formula	symmetry	case	theory	remark	result
zinc-blende InP	F-43m	O on P's site next to interstitial H, charge +2	r²SCAN	such values missed their lab check, which had only other elements; one k-point can split like atoms by about 0.3 eV	initial-state In 3d core-level binding-energy shift relative to the perfect crystal, averaged over 2 atoms 2.4 Å from the defect center 0.93 eV; initial-state shift in In 3d core-electron binding energy (ΔCEBE) from its perfect-crystal value, for a single atom 2.9 Å from the defect center 1.16 eV; initial-state P 2p core-level binding-energy shift relative to the perfect crystal, averaged over 2 atoms 3.3 Å from the defect center 0.43 eV; initial-state shift in P 2p core-electron binding energy (ΔCEBE) from its perfect-crystal value, for a single atom 3.4 Å from the defect center 0.64 eV; initial-state shift in In 3d core-electron binding energy (ΔCEBE) from its perfect-crystal value, for a single atom 3.9 Å from the defect center 0.35 eV; initial-state In 3d core-level binding-energy shift relative to the perfect crystal, averaged over 2 atoms 4.0 Å from the defect center 0.43 eV
c-In2O3	-	complex of substitutional C on the O site and substitutional N on the O site, charge state +3	r²SCAN	such values missed their lab check, which had only other elements	initial-state shift in In 3d core-electron binding energy (ΔCEBE) from its perfect-crystal value, for a single atom 1.2 Å from the defect center 1.47 eV; initial-state shift in In 3d core-electron binding energy (ΔCEBE) from its perfect-crystal value, for a single atom 2.7 Å from the defect center 1.12 eV; initial-state shift in In 3d core-electron binding energy (ΔCEBE) from its perfect-crystal value, for a single atom 3.4 Å from the defect center 1.21 eV; initial-state shift in In 3d core-electron binding energy (ΔCEBE) from its perfect-crystal value, for a single atom 3.6 Å from the defect center 1.03 eV; initial-state ΔE_B(In 3d), defective minus perfect crystal, for a single atom 4.0 Å from the defect centre (lower signed value of 2 site types there) 1.14 eV; In 3d BE shift vs. defect-free bulk in the initial-state approximation (single atom 4.0 Å from the defect centre, higher-valued of 2 environments at this distance) 1.31 eV